We ran r²SCAN-D4//ωB97X-D3(BJ) on the gas-phase dissociation Te(tBu)2 → Te(tBu) + tBu (remark: not checked against measurements) and found that its bond dissociation energy at 0 K is 1.65 eV.
We ran B2GP-PLYP-D3(BJ)//ωB97X-D3(BJ) on the gas-phase dissociation Pt(CO)3 → Pt(CO)2 + CO (remark: not checked against measurements) and found that its bond dissociation energy at 0 K is 0.99 eV.
We ran CCSD(T)//ωB97X-D3(BJ) on the vapor-phase elimination of atomic Br from MoO₂Br to give MoO₂ (remark: not checked against measurements; some of this molecule's thresholds have a large triples correction) and found that its bond dissociation energy at 0 K is 3.98 eV.
We ran CCSD(T)//ωB97X-D3(BJ) on the vapor-phase elimination of atomic I from SnOI to give SnO (remark: not checked against measurements) and found that its bond dissociation energy at 0 K is 0.51 eV.